compound; method; remark; result
Si0.25Ge0.75/Si0.9375Ge0.0625 on Si(001); HSE06 + SOC; -; "electron barrier from the first layer into the second -0.255 eV; hole barrier from the first layer into the second 0.720 eV; computed first layer's gap 0.608 eV; computed second layer's gap 1.07 eV"
SrHf0.5Zr0.5O3/PbSnO3, (001) orientation, at the in-plane lattice constant of Sr0.5Pb0.5SnO3; a dielectric-dependent hybrid + SOC; this method failed a lab check: barrier for electrons; electron barrier from the first layer into the second -2.09 eV
In0.375Al0.625P0.9375Sb0.0625/ZnS0.4375Te0.5625 on GaAs(110); HSE06 + SOC; this method failed a lab check: barrier for electrons; electron barrier from the first layer into the second 0.296 eV
Ge0.90625Si0.09375/Si, (110) orientation, at the in-plane lattice constant of Si0.75Ge0.25; HSE06 + SOC; -; "electron barrier from the first layer into the second -0.317 eV; hole barrier from the first layer into the second 0.856 eV; computed first layer's gap 0.513 eV; computed second layer's gap 1.05 eV"
Ga0.1875In0.8125As/In0.75Al0.25As0.125P0.875, (001) orientation, at the in-plane lattice constant of In0.625Al0.375As; HSE06 + SOC; -; "electron barrier from the first layer into the second 0.694 eV; hole barrier from the first layer into the second 0.462 eV; computed first layer's gap 0.412 eV; computed second layer's gap 1.57 eV"
Si/Ge0.75Si0.25, (001) orientation, at the in-plane lattice constant of Si0.75Ge0.25; HSE06 + SOC; -; "electron barrier from the first layer into the second 0.428 eV; hole barrier from the first layer into the second -0.661 eV; computed first layer's gap 0.961 eV; computed second layer's gap 0.728 eV"
GaAs0.25Sb0.75/AlAs on In0.296Ga0.704As(001); HSE06 + SOC; -; "electron barrier from the first layer into the second -0.174 eV; hole barrier from the first layer into the second 1.29 eV; computed first layer's gap 0.697 eV; computed second layer's gap 1.81 eV"
Ge0.875Si0.125/Ge0.5Si0.5, (001) orientation, at the in-plane lattice constant of Si0.375Ge0.625; HSE06 + SOC; -; "electron barrier from the first layer into the second -0.280 eV; hole barrier from the first layer into the second 0.346 eV; computed first layer's gap 0.834 eV; computed second layer's gap 0.900 eV"
Ga0.6875In0.3125As/In0.3125Ga0.6875As0.5P0.5, (001) orientation, at the in-plane lattice constant of In0.25Al0.75As; HSE06 + SOC; -; "electron barrier from the first layer into the second 0.284 eV; hole barrier from the first layer into the second 0.154 eV; computed first layer's gap 0.801 eV; computed second layer's gap 1.24 eV"
Si0.40625Ge0.59375/Si on Si0.5Ge0.5(001); HSE06 + SOC; -; "electron barrier from the first layer into the second -0.524 eV; hole barrier from the first layer into the second 0.361 eV; computed first layer's gap 0.955 eV; computed second layer's gap 0.793 eV"
CaSnO3/PbTi0.75Sn0.25O3, (001) orientation, at the in-plane lattice constant of SrTiO3; a dielectric-dependent hybrid + SOC; this method failed a lab check: barrier for electrons; electron barrier from the first layer into the second -0.799 eV
GaSb/In0.5625Al0.4375As on In0.54Al0.46As(001); HSE06 + SOC; -; "electron barrier from the first layer into the second -0.456 eV; hole barrier from the first layer into the second 1.09 eV; computed first layer's gap 0.653 eV; computed second layer's gap 1.29 eV"